Simulation summary

H/Ge(110) surface, H-covered everywhere but the reaction site, reaction GeH3C4H9(g) → GeH2C4H9* + H* (dissociative adsorption) at two bonded surface atoms (bare Ge and bare Ge), A = 1.36 nm² per surface cell by r2SCAN+rVV10 => ZPE contribution to the surface reaction barrier Ea, referenced to the adsorbed reactant -0.05 eV, ZPE correction to the transition state energy, referenced to the separated reactants -0.06 eV, ΔE_ZPE of adsorption, prior to reaction -0.01 eV, zero-point energy correction to the reaction energy from the separated reactants to the product 0.02 eV
clean GaN(10-10), with one In atom in the nearest like top site that isn't bonded to the site, reaction Ga(CH3)3(g) → Ga(CH3)2* + CH3* (dissociative adsorption; Ga(CH3)2 goes to the N atom and CH3 to the Ga atom) at two bonded surface atoms (bare Ga and bare N), 1.32 nm² cell by r2SCAN+rVV10 => ZPE contribution to the surface reaction barrier Ea, referenced to the adsorbed reactant -0.02 eV, ZPE correction to the transition state energy, referenced to the separated reactants 0.02 eV, ΔE_ZPE of adsorption, prior to reaction 0.04 eV, zero-point energy correction to the reaction energy from the separated reactants to the product 0.07 eV
Si(110) surface with each topmost Si atom bonded to one H atom, etch step (*Si)(*SiH)SiCl2 + Cl2(g) → (*SiH)SiCl3 + *SiCl (Cl2 breaking the Si-Si back bond; once the site has reacted with 1 HCl), simulation cell of 1.25 nm² by r2SCAN+rVV10 => zero-point contribution to the activation barrier measured from the adsorbed reactant 0.00 eV, zero-point energy correction to the TS energy with respect to the isolated reactants 0.01 eV, ΔZPE_ads (before reaction) 0.01 eV, ZPE correction to the reaction energy (separated reactants → product) 0.06 eV
β-Si3N4(0001) with surface group densities of 6.0 nm⁻² for NH2 and 6.0 nm⁻² for NH, etch step (*N)2(*NH)SiCl + HF(g) → (*N)2SiClF···*NH2 (HF adding across the Si-N back bond (to *NH)), simulation cell of 1.50 nm² by r2SCAN+rVV10 => zero-point contribution to the activation barrier measured from the adsorbed reactant 0.03 eV, zero-point energy correction to the TS energy with respect to the isolated reactants 0.08 eV, ΔZPE_ads (before reaction) 0.05 eV, ZPE correction to the reaction energy (separated reactants → product) 0.14 eV
otherwise H-covered 4H-SiC(11-20), reaction B(CH3)3(g) → B(CH3)2* + CH3* (dissociative adsorption; B(CH3)2 goes to the C atom and CH3 to the Si atom) at two bonded surface atoms (bare Si and bare C), A = 1.07 nm² per surface cell by r2SCAN+rVV10 => ZPE contribution to the surface reaction barrier Ea, referenced to the adsorbed reactant -0.03 eV, ZPE correction to the transition state energy, referenced to the separated reactants -0.03 eV, ΔE_ZPE of adsorption, prior to reaction 0.00 eV, zero-point energy correction to the reaction energy from the separated reactants to the product 0.03 eV
amorphous InGaZnO4 with 6.9 OH per nm², reaction O-H* + O-Ta(NMe2)4* → (O)2Ta(NMe2)3* + HNMe2 (later ligand exchange; following O-H* + Ta(NMe2)5 → O-Ta(NMe2)4* + HNMe2; the grafted Ta is bonded to two O of the surface), 1.16 nm² cell by r2SCAN+rVV10 (remark: one patch of a glass that a learned potential made) => ΔZPE‡ -0.06 eV, zero-point vibrational energy (ZPVE) correction to the reaction energy for forming the separated products -0.02 eV
Cl-covered monoclinic HfO2(-111), 9.2 Cl atoms/nm², ligand transfer Cl* + CH3COOH → CH3COO* + HCl, which hands CH3COO to a top Hf atom (originally bonded to 4 O and 3 Cl), surface area of 1.31 nm² per cell by r2SCAN+rVV10 (remark: includes the strain of a crowded layer) => zero-point energy contribution to the activation energy from the adsorbed state -0.11 eV, ZPE correction to the transition-state energy (vs. separated reactants) -0.06 eV, zero-point vibrational energy correction to the adsorption energy before reaction 0.05 eV
6-coordinate surface site on α-AlF3(01-12), ligand transfer F* + Al(CH3)3 → CH3* + AlF(CH3)2, which hands CH3 to a top Al atom (originally bonded to 6 F), surface area of 1.92 nm² per cell by r2SCAN+rVV10 (remark: the saddle may be that of another motion) => zero-point energy contribution to the activation energy from the adsorbed state -0.09 eV, ZPE correction to the transition-state energy (vs. separated reactants) 0.05 eV
SiO2(101) surface (α-cristobalite) bearing 4.9 OH/nm² as single silanols, reaction O-H* + HfCp2Cl2 → O-Hf(C5H5)2Cl* + HCl (first ligand exchange), A = 1.63 nm² per surface cell by r2SCAN+rVV10 => ZPE contribution to the surface reaction barrier Ea, referenced to the adsorbed reactant -0.01 eV, ZPE correction to the transition state energy, referenced to the separated reactants -0.01 eV, ΔE_ZPE of adsorption, prior to reaction 0.00 eV, zero-point vibrational energy (ZPVE) correction to the reaction energy between separated reactants and separated products -0.14 eV
bare Ge(001)-2×1 surface, reaction SiH2Cl2(g) → SiHCl2* + H* (dissociative adsorption; SiHCl2 goes to the Sn atom and H to the Ge atom) at neighbouring atoms of two dimers in one row (bare Ge and bare Sn), A = 2.56 nm² per surface cell by r2SCAN+rVV10 => ZPE contribution to the surface reaction barrier Ea, referenced to the adsorbed reactant -0.05 eV, ZPE correction to the transition state energy, referenced to the separated reactants -0.05 eV, ΔE_ZPE of adsorption, prior to reaction 0.00 eV, zero-point energy correction to the reaction energy from the separated reactants to the product -0.01 eV
hexagonal wurtzite ZnO(0001) surface hydroxylated with 5.6 bridge-bonded OH per nm², reaction O-ZnEt* → O-ZnH* + CH2=CH2 (β-hydride elimination; following O-H* + ZnEt2 → O-ZnEt* + C2H6; the grafted Zn is bonded to one O and one OH of the surface), A = 1.08 nm² per surface cell by r2SCAN+rVV10 (remark: the polar slab has an unscreened field) => ΔZPE‡ -0.14 eV, zero-point vibrational energy (ZPVE) correction to the reaction energy for forming the separated products -0.16 eV
clean Si(001)-2×1, reaction AsH3(g) → AsH2* + H* (dissociative adsorption; AsH2 goes to the Si atom and H to the Sn atom) at the two atoms of one dimer (bare Si and bare Sn), 2.36 nm² cell by r2SCAN+rVV10 => ZPE contribution to the surface reaction barrier Ea, referenced to the adsorbed reactant -0.09 eV, ZPE correction to the transition state energy, referenced to the separated reactants -0.02 eV, ΔE_ZPE of adsorption, prior to reaction 0.06 eV, zero-point energy correction to the reaction energy from the separated reactants to the product 0.03 eV
bare Ge(001)-2×1 surface, reaction Sb (second layer) + Ge (top layer) → Sb (top layer) + Ge (second layer) (direct exchange between the top two layers; the two bonded atoms swap places directly, with no adatom or vacancy to help), A = 2.56 nm² per surface cell by r2SCAN+rVV10 (remark: a bare dimer is flat rather than buckled in some state; the reference surface relaxed to a lower form) => ΔZPE‡ -0.02 eV, ΔZPE of reaction 0.01 eV
bare Ru(0001), reaction Ti(NMe2)4 → Ti(NMe2)3* + NMe2* (dissociative adsorption), 1.01 nm² cell by r2SCAN+rVV10 => ZPE contribution to the surface reaction barrier Ea, referenced to the adsorbed reactant -0.03 eV, ZPE correction to the transition state energy, referenced to the separated reactants -0.04 eV, ΔE_ZPE of adsorption, prior to reaction -0.01 eV, zero-point energy correction to the reaction energy from the separated reactants to the product -0.01 eV
amorphous Ta2O5 with 4.7 OH per nm², reaction O-Hf(C5H5)(NMe2)2* + H2O → O-Hf(C5H5)(NMe2)(OH)* + HNMe2 (co-reactant's ligand exchange; following O-H* + HfCp(NMe2)3 → O-Hf(C5H5)(NMe2)2* + HNMe2; the grafted Hf is bonded to one O of the surface), 1.27 nm² cell by r2SCAN+rVV10 (remark: one patch of a glass that a learned potential made) => ZPE contribution to the surface reaction barrier Ea, referenced to the adsorbed reactant -0.07 eV, ZPE correction to the transition state energy, referenced to the separated reactants 0.05 eV, ΔE_ZPE of adsorption, prior to reaction 0.12 eV
clean Si(001)-2×1 with one P atom at the nearest top-layer site of the same type, not bonded to the site, reaction SiH2Cl2(g) → SiHCl2* + H* (dissociative adsorption) at the two atoms of one dimer (bare Si and bare Si), A = 2.36 nm² per surface cell by r2SCAN+rVV10 => ZPE contribution to the surface reaction barrier Ea, referenced to the adsorbed reactant -0.02 eV, ZPE correction to the transition state energy, referenced to the separated reactants -0.01 eV, ΔE_ZPE of adsorption, prior to reaction 0.01 eV, zero-point energy correction to the reaction energy from the separated reactants to the product 0.02 eV